First-principles data

r²SCAN gives Sc6NiSn2 [No. 189] an enthalpy of formation of -0.55 eV per atom.
r²SCAN predicts that HfZrTiPd4P4 [Pm] has a DOS(E_F) (with SOC) of 0.11 per eV per atom.
HSE06 gives CaAg3F6 [No. 65] a calculated E_g (direct) of 1.53 eV.
r2SCAN+rVV10 predicts that CsRbSr2Bi2 [No. 99] has an absolute value of the nuclear quadrupole coupling constant of rubidium of 2.76 MHz, a highest Rb NQR frequency of 1.38 MHz, an electric field gradient (EFG) V_zz at strontium nuclei of 2.84 ×10²¹ V/m², a η_Q(Sr) of 0.06, an absolute value of the nuclear quadrupole coupling constant of strontium of 20.9 MHz and a highest Sr NQR frequency of 3.49 MHz.
r²SCAN predicts that Ti2Ni2Pt2ZnAl [P-4m2] has an enthalpy of formation of -0.74 eV per atom.
r²SCAN predicts that TlIrF6 [No. 166] has an enthalpy of formation of -1.83 eV per atom.
r²SCAN predicts that LaEuAl2O6 [No. 44] has a magnetization of 0.66 T and a spin polarisation P(E_F) of 100 %.
r²SCAN gives Sr2AgAu6Ga [No. 12] an Ag 4d orbital occupancy per atom of 9.9, a silver 4d band centre (filled states only, Fermi level at zero) of -4.85 eV, an Au 5d orbital occupancy per atom of 9.8, a gold 5d band centre (filled states only, Fermi level at zero) of -4.63 eV, a Ga 4s orbital occupancy per atom of 1.5 and a gallium 4s band centre (filled states only, Fermi level at zero) of -6.87 eV.
r²SCAN predicts that Y2Au5Zn5 [No. 47] has a plasma frequency of 4.79 eV, a √⟨v_F²⟩ of 6.02 ×10⁵ m/s, a figure of merit ρ_0λ of 14.9 ×10⁻¹⁶ Ω m², a minimum plasma energy ħω_p of 3.98 eV, a maximum Drude plasma frequency of 5.88 eV and a ρλ along the most favorable axis of 11.1 ×10⁻¹⁶ Ω m².
r²SCAN gives LaVB4 [No. 191] a ρλ along the worst axis of 38.1 ×10⁻¹⁶ Ω m².
r2SCAN+rVV10 predicts that Tl2LaAcS4 [No. 10] has a calculated E_g (direct) of 2.47 eV and a calculated E_g (with SOC) of 2.23 eV.
r²SCAN predicts that BaMg9Zn3 [No. 12] has a bulk modulus K of 41 GPa.